Computed values

ZnSb2F8 [C2/m], holes; HSE06+SOC; thermopower S with 1e+18 carriers/cm³ at 900 K: 810 μV/K; thermopower S with 1e+19 carriers/cm³ at 900 K: 611 μV/K; thermopower S with 1e+20 carriers/cm³ at 900 K: 413 μV/K; thermopower S with 1e+21 carriers/cm³ at 900 K: 214 μV/K
tetragonal RuIn3 [P4_2/mnm], hole-type charge carriers; HSE06+SOC; thermopower S with 1e+18 carriers/cm³ at 900 K: 268 μV/K; thermopower S with 1e+19 carriers/cm³ at 900 K: 344 μV/K; thermopower S with 1e+20 carriers/cm³ at 900 K: 273 μV/K; thermopower S with 1e+21 carriers/cm³ at 900 K: 125 μV/K
monoclinic RbPO3 [P2_1/c], conduction electrons; r2SCAN+SOC; thermopower S with 1e+18 carriers/cm³ at 900 K: -544 μV/K; thermopower S with 1e+19 carriers/cm³ at 900 K: -347 μV/K; thermopower S with 1e+20 carriers/cm³ at 900 K: -163 μV/K
hexagonal TmCuGe [P6_3/mmc], conduction electrons; hybrid DFT (HSE06); thermopower S with 1e+18 carriers/cm³ at 900 K: -28 μV/K; thermopower S with 1e+19 carriers/cm³ at 900 K: -28 μV/K; thermopower S with 1e+20 carriers/cm³ at 900 K: -29 μV/K; thermopower S with 1e+21 carriers/cm³ at 900 K: -32 μV/K